NbTi2C2N (P3m1, no. 156) by MACE-MPA-0 (machine-learned potential) => volume per atom 10.4 Å3/atom
Al4PAs3 (I-42m) by DFT-LDA (remark: without LO-TO splitting) => highest-frequency Γ mode without LO–TO splitting 411 cm^-1
NbIrCoAl (F-43m, no. 216) by r2SCAN-L => formation energy from the elements -0.64 eV/atom
Ca2SnS3 (Immm, no. 71) by r2SCAN+D3(BJ)-ATM => average ε_∞ 7.923, polarization-averaged long-wavelength refractive index 2.815